* cubic Y2O3 in Ia-3, complex formed by a F-for-O substitution and a Ca-for-Y substitution, charge +1, spin 1/2, on the Y site with 6 O at a mean 2.28 Å, about C1 symmetry, nucleus: O with 4 Y at 2.22 to 2.38 Å, 2.97 Å from the atom with the most spin: HSE06 ¹⁷O hyperfine coupling (A_xx + A_yy + A_zz)/3 -7.74 MHz, A_dip(¹⁷O) (A∥ = A_iso + 2A_dip) -8.39 MHz, nuclear quadrupole coupling constant of ¹⁷O 1.08 MHz, asymmetry parameter of the electric-field-gradient (EFG) tensor 0.64, Voronoi spin population of the atom 0.047 electrons, PAW-sphere s spin population of the atom 0.001 electrons
* non-crystalline In–Ga–Zn oxide with [In]:[Ga]:[Zn] = 5:1:6, O atom (neighbours Zn at 1.90 Å (which has 4 O), Zn at 1.90 Å (4 O), Zn at 2.00 Å (4 O), Zn at 2.05 Å (4 O)), non-defective cell, melt-quench realization 6: r²SCAN ΔSCF (remark: not checked against measurements; a learned potential made the glass) E_B(O 1s) − ⟨E_B(O 1s, defect-free film)⟩ 0.08 eV
* α-cristobalite SiO2(101) surface with 4.9 single silanol groups per nm², gain peak (mostly the O-H stretch of weakly hydrogen-bonded OH bonded to Si) in the infrared difference spectrum (after less before, reacting groups only, field normal to the surface, 20 cm-1 line width) of the step Hf-O-H* + SiMe3(NMe2) → Hf-O-SiMe3* + HNMe2 (earlier: HfCl4 binds at O-H and loses Cl as HCl, then H2O replaces the grafted group's Cl with OH, releasing HCl (three times)), in-plane cell area of 1.6 nm²: r²SCAN+rVV10 (remark: not checked against measurements; the product may have lower forms) per-cell gain in infrared absorption intensity, given as that of one equally tall line 74 km/mol
* NH2* → NH* + H* on Ru(10-15) precovered with 8.9 × 10¹⁴ NH cm⁻², in-plane cell area 1.35 nm²: harmonic transition-state theory on rev-vdW-DF2 (remark: this method missed its lab check on clean surfaces' barriers; the layer rearranges into a higher form than its reference, and a lower one may exist) log10 of the reverse rate constant in s⁻¹ at 300 °C, per site at unit coverages 4.8
* GaN(0001), with three F for every four top Ga atoms, ligand transfer F* + Hacac → acac* + HF, which hands acac to a top Ga atom (originally bonded to 3 N and 3 F), 1.40 nm² cell: r²SCAN+rVV10 (remark: this method missed its lab check on barriers; a higher saddle may lie on the way; other bonds change too; the barrier may be largely the molecule's release from another site; the polar slab has an unscreened field) reaction barrier with respect to the adsorbed reactant 0.41 eV, transition-state energy relative to the separated reactants -2.59 eV, activation energy of the reverse reaction, measured from the adsorbed products 0.40 eV
* zinc blende ZnS in F-43m, zinc–sulfur divacancy, defect charge of -2: r2SCAN (remark: such values missed their lab check, which had only other elements) initial-state Zn 2p BE shift vs. the perfect crystal (avg. of 3 atoms, 2.5 Å from defect center) -0.55 eV, initial-state S 2p BE shift vs. the perfect crystal (avg. of 3 atoms, 2.8 Å from defect center) -1.61 eV, initial-state S 2p BE shift vs. the perfect crystal (avg. of 6 atoms, 3.8 Å from defect center) -0.72 eV, initial-state Zn 2p BE shift vs. the perfect crystal (avg. of 6 atoms, 3.9 Å from defect center) -0.91 eV
* Ru2Al3 in I4/mmm, Ta diffusion via vacancies, starting from Ta_Ru + V_Ru, lowest-energy pair with Ta moved to the Al site: optB86b-vdW on r²SCAN geometries (remark: the same calculation in r2SCAN missed its lab check; an upper bound) activation energy of diffusion at a fixed vacancy concentration 2.98 eV
* non-crystalline In–Ga–Zn oxide with [In]:[Ga]:[Zn] = 3:1:2, O atom (neighbours Ga at 1.86 Å (which has 4 O), Ga at 1.89 Å (4 O), Ga at 1.98 Å (3 O); 3.29 Å from the defect) at an O vacancy (charge 0; the missing O was bonded to 2 In, 1 Ga and 1 Zn; nearest metals In at 1.7 Å, Ga at 1.8 Å, In at 2.7 Å, Zn at 2.7 Å and Ga at 3.6 Å): r2SCAN (remark: such values missed their lab check; a learned potential made the glass) C_Q (e²qQ/h) of ¹⁷O 4.72 MHz, EFG tensor asymmetry 0.47
* Si/Ti-terminated TiSi(210) surface covered by a layer of N atoms, axes b < c < a, 5.1 N atoms/nm²: rev-vdW-DF2 (remark: this method missed its lab check on pure metals) mean adsorption energy per N atom, N taken from gaseous NH3 minus 3/2 H2, negative if exothermic -0.33 eV
* Nb_6 cluster on graphene, lowest in energy among the heaped or upright isomers: r²SCAN+rVV10 minimum Nb–Nb distance within the cluster 2.27 angstrom, d_min(C_surf) 2.35 angstrom, overall charge state of the cluster from Bader charge analysis 1.97 e, cluster net spin magnetic moment from Hirshfeld analysis 0.4 μB, adhesion energy from a single-point free-cluster reference at the supported geometry (positive if bound) 4.70 eV
* bare monoclinic HfO2(-111), surface Hf atom (bonded to 6 O, and to C of the adsorbate; 1.3 Å below the adsorbate-free surface's top heavy atom; one of 3 alike) beside intact adsorbed MgCp2, coverage 0.76 per nm²: HSE06 ΔSCF on r²SCAN+rVV10 geometries (remark: its lab check passed, but had no case like this; partly dissociated, with a bond stretched by over 18%; its calibration, in a metal, may not carry over; less sure for a transition metal in a compound) binding energy E_b of the hafnium 4f7/2 level with respect to the vacuum level of the surface without adsorbates (calibrated to one measured line) 21.64 eV
* clean MgO(100), C atom (in C4F5; bonded to C and F, and to O of the surface) of reacted hexafluorobutadiene (split into C4F5 (on Mg and O) and F (on Mg)), adsorbate coverage of 0.71 per nm²: r²SCAN+rVV10 (remark: other products may be lower) C–C bond length 1.37 angstrom, d(C–F) 1.37 angstrom, adsorbate–substrate bond distance d(C–O) 1.23 angstrom, height z (z = 0 at the top heavy atom of the adsorbate-free surface) 2.7 angstrom
* SrTiO3 in non-crystalline form, reaction Ti-O + H2 → Ti-H + H-O of one molecule with one Ti-O bond, single site picked for low TS energy, d(Ti–O) = 1.79 Å, attacked Ti coordination 5 O, leaving O coordination 1 Ti + 3 Sr, angles to the bond at that O = 108°, 119°, 131°: r²SCAN on r²SCAN+rVV10 geometries (remark: barely checked against measurements; a learned potential made the glass; other bonds change too; probably about 0.2 eV too low, to judge by coupled cluster on molecules; the search is unsure in glasses with a metal; reducing the cations instead may be far more favourable; the attacked bond doesn't fully break) barrier height ΔE‡ relative to the infinitely separated molecule and glass 0.88 eV
* zinc blende GaP, Zr-for-Ga substitution, net magnetization 0 μB (q = +1), 1 μB (q = 0): DD-r²SCAN (0/1+) level relative to the valence band maximum 1.32 eV, donor ionization energy (0/1+) 1.03 eV
* W in Im-3m, ordered alloy with Ti on 1 of 16 W sites, neutral W15Ti cell of symmetry Pm-3m, in tension along [100], other stresses relaxed: PBEsol σ_true at 1% tensile strain 4.23 GPa, σ_true at 2.5% tensile strain 10.0 GPa, σ_true at 5% tensile strain 17.8 GPa, σ_true at 7.5% tensile strain 23.6 GPa, σ_true at 10% tensile strain 27.5 GPa, σ_true at 12.5% tensile strain 30.1 GPa
* β-Si3N4, complex formed by a Mg-for-Si substitution and a B-for-Si substitution, charge -2, spin 1/2, about Cs symmetry, nucleus: Si with 4 N at 1.72 to 1.74 Å, 3.36 Å from the atom with the most spin, mean of 2 alike: HSE06 Voronoi spin population of the atom 0.000 electrons